DFT results

When acetic acid adsorbed on Si(100)-(2×1), with one Cl on each dimer atom (associative (non-dissociative) adsorption at 0.85 nm⁻²) is calculated with RPBE-D3//r2SCAN+rVV10 (remark: not checked against measurements), the adsorption energy (negative if bound) is -0.09 eV.

When ZrCl4 precursor or reactant on an unpassivated monoclinic HfO2(001) surface (associative (non-dissociative) adsorption at 0.95 nm⁻²) is calculated with ωB97M-V//r2SCAN+rVV10 (remark: not checked against measurements; partly dissociated, with a bond stretched by over 18%; the surface is metastable, as it has a lower form; a bond of the surface opens), the adsorption energy (negative if bound) is -4.65 eV.

When acetic acid adsorbed on amorphous Al2O3 with 7.2 F per nm² (associative (non-dissociative) adsorption at 0.90 nm⁻²) is calculated with rev-vdW-DF2//r2SCAN+rVV10 (remark: not checked against measurements; one small patch, and a learned potential made the glass; the surface is metastable, as it has a lower form), the adsorption energy (negative if bound) is -1.69 eV.

When EtCOOH adsorbed on amorphous Si2N2O with 1.7 NH2, 3.4 OH and 3.4 NH per nm² (associative (non-dissociative) adsorption at 0.85 nm⁻²) is calculated with HSE06-D3//r2SCAN+rVV10 (remark: not checked against measurements; one small patch, and a learned potential made the glass; the surface is metastable, as it has a lower form), the adsorption energy (negative if bound) is -0.98 eV.

We ran rev-vdW-DF2//r2SCAN+rVV10 on adsorbed HfF4 on amorphous SiO2 at an OH coverage of 4.1 groups per nm² (associative (non-dissociative) adsorption at 0.69 nm⁻²) (remark: the same calculation in r2SCAN+rVV10 missed its lab check; one small patch, and a learned potential made the glass; the surface is metastable, as it has a lower form) and found that its adsorption energy (negative if bound) is -1.30 eV.

We ran rev-vdW-DF2 on Al(CH3)3 adsorbed on the bare Rh(111) surface (associative (non-dissociative) adsorption at 1.01 nm⁻²) (remark: the same calculation in r2SCAN+rVV10 missed its lab check; counts from the monomer, though the vapour can be largely dimers) and found that its adsorption energy (negative if bound) is -2.23 eV.

We ran RPBE-D3//r2SCAN+rVV10 on SiMe3(OH) adsorbed on a free monolayer of MoS2 (associative (non-dissociative) adsorption at 0.72 nm⁻²) (remark: not checked against measurements) and found that its adsorption energy (negative if bound) is -0.41 eV.

When Ti(OiPr)4 adsorbed on β-Si3N4(0001) with 6.0 NH2 and 6.0 NH per nm² (associative (non-dissociative) adsorption at 0.67 nm⁻²) is calculated with ωB97M-V//r2SCAN+rVV10 (remark: not checked against measurements), the adsorption energy (negative if bound) is -1.22 eV.

When octafluorocyclobutane adsorbed on Si0.5Ge0.5(100)-(2×1), with one H on each dimer atom (associative (non-dissociative) adsorption at 0.82 nm⁻²) is calculated with ωB97M-V//r2SCAN+rVV10 (remark: not checked against measurements; one random arrangement of the alloy), the adsorption energy (negative if bound) is -0.35 eV.

We ran ωB97M-V//r2SCAN+rVV10 on SiH2Cl2 on fluorinated monoclinic ZrO2(-111) with 18.0 F/nm² (associative (non-dissociative) adsorption at 0.75 nm⁻²) (remark: not checked against measurements; the surface is metastable, as it has a lower form) and found that its adsorption energy (negative if bound) is -0.49 eV.

We ran rev-vdW-DF2 on (CH3)2NNH2 adsorbed on Hf/N-terminated HfN(100) (remark: this method missed its lab check; the program warned about an electronic state) and found that its adsorption energy (negative if bound) is -1.43 eV and its formation energy (against CH4(g), NH3(g) and H2(g)) is 1.97 eV.

When CH3CH(CH3)NCHCHNC(CH2)CH3 adsorbed on Al/Co-terminated CoAl(110) is calculated with RPBE//rev-vdW-DF2 (remark: the same calculation in rev-vdW-DF2 missed its lab check), the adsorption energy (negative if bound) is -1.39 eV and the formation energy (against CH4(g), NH3(g) and H2(g)) is 9.45 eV.

We ran HSE06-D3//r2SCAN+rVV10 on adsorbed NH3 on rutile TiO2(110) after chlorination to 2.6 terminal plus 2.6 bridging Cl per nm² (associative (non-dissociative) adsorption at 0.87 nm⁻²) (remark: not checked against measurements; depends on the slab's thickness) and found that its adsorption energy (negative if bound) is -1.63 eV.

We ran rev-vdW-DF2 on H2 on the Ni/Si-terminated (111) surface of NiSi (remark: this method missed its lab check) and found that its adsorption energy (negative if bound) is -0.07 eV.

When NO adsorbed on bare C54-TiSi2(001) (coverage 0.64 per nm², intact) is calculated with rev-vdW-DF2 (remark: not checked against measurements; the thin slab distorts; the surface is metastable, as it has a lower form; at best metastable, as a reacted form is lower in r2SCAN+rVV10), the adsorption energy (negative if bound) is -3.73 eV.

We ran vdW-DF2 on tricarbonyl(2,3-dimethylbutadiene)ruthenium adsorbed on bare Mo(110) (associative (non-dissociative) adsorption at 0.89 nm⁻²) (remark: the same calculation in r2SCAN+rVV10 missed its lab check; at best metastable, as a reacted form is lower in r2SCAN+rVV10) and found that its adsorption energy (negative if bound) is -2.61 eV.

When adsorbed HfCl4 on clean GaAs(110) (associative (non-dissociative) adsorption at 0.74 nm⁻²) is calculated with RPBE-D3//r2SCAN+rVV10 (remark: the same calculation in r2SCAN+rVV10 missed its lab check), the adsorption energy (negative if bound) is -0.81 eV.

When CO on an otherwise clean Ir(111) surface (associative (non-dissociative) adsorption at 0.98 nm⁻²) is calculated with r2SCAN+rVV10 (remark: this method missed its lab check), the adsorption energy (negative if bound) is -2.30 eV.

When Ti(OMe)4 adsorbed on bare Co(0001) (associative (non-dissociative) adsorption at 0.68 nm⁻²) is calculated with vdW-DF2 (remark: the same calculation in r2SCAN+rVV10 missed its lab check; counts from the monomer, though the vapour can be largely dimers), the adsorption energy (negative if bound) is -0.75 eV.

We ran rev-vdW-DF2 on SiCl2 on the Si/Ti-terminated (0001) surface of Ti5Si3 (remark: this method missed its lab check; the program warned about an electronic state; some starts fell apart, so it may be short-lived) and found that its adsorption energy (negative if bound) is -3.59 eV and its formation energy (against HCl(g), SiH4(g) and H2(g)) is -3.79 eV.

When HCl on the W-ended clean WC(0001) slab (associative (non-dissociative) adsorption at 1.14 nm⁻²) is calculated with vdW-DF2 (remark: the same calculation in r2SCAN+rVV10 missed its lab check; at best metastable, as a reacted form is lower in r2SCAN+rVV10), the adsorption energy (negative if bound) is -0.19 eV.

We ran HSE06-D3//r2SCAN+rVV10 on Ru(EtCp)2 adsorbed on hydroxylated wurtzite ZnO(10-10), with 3.0 terminal OH, 3.0 bridging OH and 3.0 H2O per nm² (associative (non-dissociative) adsorption at 0.75 nm⁻²) (remark: not checked against measurements) and found that its adsorption energy (negative if bound) is -0.93 eV.

When TMCS adsorbed on a bare TiN(100) surface (associative (non-dissociative) adsorption at 0.86 nm⁻²) is calculated with vdW-DF2 (remark: the same calculation in r2SCAN+rVV10 missed its lab check; at best metastable, as a reacted form is lower in r2SCAN+rVV10), the adsorption energy (negative if bound) is -0.51 eV.

We ran RPBE//rev-vdW-DF2 on MoOCl2 adsorbed on Mo/Si-terminated tetragonal MoSi2(110) (remark: the same calculation in rev-vdW-DF2 missed its lab check) and found that its adsorption energy (negative if bound) is -2.73 eV and its formation energy (against Mo(s), HCl(g), H2O(g) and H2(g)) is -2.15 eV.